First-principles data

Formula, System, Functional, Remark, Result
fluorinated monoclinic HfO2(-111) surface (18.3 F/nm²), "surface F atom (bonded to 2 Hf; 3.1 Å below the adsorbate-free surface's top heavy atom) beside intact adsorbed TaCl5, areal coverage of 0.76 per square nanometer", r2SCAN on r2SCAN+rVV10 geometries, "the surface is metastable, as it has a lower form; partly dissociated, with a bond stretched by over 18%; a bond of the surface opens", "initial-state Bader charge of F (no core hole) -0.76 e; Bader charge on F in the core-hole state, including the charge of the hole -0.03 e"
clean β-Si3N4(0001) surface, "F atom (in F2S; bonded to S; F-S 1.54 Å) of reacted SF6 (split into F2S (on N) and 4 × F (on Si)), areal coverage of 0.67 per square nanometer", r2SCAN on r2SCAN+rVV10 geometries, "the surface is metastable, as it has a lower form; other products may be lower", "initial-state Bader charge of F (no core hole) -0.70 e; Bader charge on F in the core-hole state, including the charge of the hole 0.02 e; Bader electrons gained by the adsorbate upon core-hole creation (overestimates the charge transfer) 0.50"